Simulation summary

According to r²SCAN+rVV10, PtCaTeO6 [P312, no. 149] has a bulk modulus of 120 GPa.
At the r²SCAN+rVV10 level, copper iron selenide [Pna21, no. 33] shows a largest atomic moment of 3.40 μB, a magnetisation of 0.00 T and a lead of parallel spins over the best other order of -381 meV per magnetic atom.
At the PBEsol+DMFT at 600 K with a fixed double counting, paramagnetic level, V2NaO4 [C2/m, no. 12] (double counting: fixed, kelvin: 600) shows a paramagnet's gap by DMFT of 0.0 eV, a mass enhancement by DMFT of 3.7, an electronic heat capacity coefficient γ by DMFT, per formula unit of 95.8 mJ/(mol K²), a paramagnet's largest lasting local moment along one axis by DMFT of 1.3 μB and a largest instantaneous local moment along one axis by DMFT of 1.84 μB.
According to r²SCAN+U, Li2FeSiO4 [Pnma] has a formation energy of -2.49 eV/atom.